- AgAu₂ (P-3m1): r²SCAN D(EF) 0.27 per eV per atom
- EuNi₂B₂C (I4/mmm): r²SCAN D(EF) 0.59 per eV per atom
- YSc₃Al₈ (P3m1): r²SCAN D(EF) 0.56 per eV per atom
- Ca₂FePtO₆ (P2₁/c): r2SCAN+U D(EF) 0.50 per eV per atom
- Ti₃Te₄ (P6₃/m): r2SCAN+rVV10 D(EF) 0.42 per eV per atom
- La₂PS (R-3m): r2SCAN+rVV10 D(EF) 0.36 per eV per atom
- BaMg₆Cd₂ (P4/mmm): r²SCAN D(EF) 0.43 per eV per atom
- Ba₃In₂SnBi₆ (P-3m1): r2SCAN+rVV10 D(EF) 0.42 per eV per atom
- NbPdZn (Cmcm): r²SCAN D(EF) 0.45 per eV per atom
- TiTa₈Nb₂ (C2/m): r²SCAN D(EF) 1.35 per eV per atom
- YSbAs₂ (Pm): r2SCAN+rVV10 D(EF) 0.041 per eV per atom
- ZrTi₂CuN (P4/mmm): r²SCAN D(EF) 0.50 per eV per atom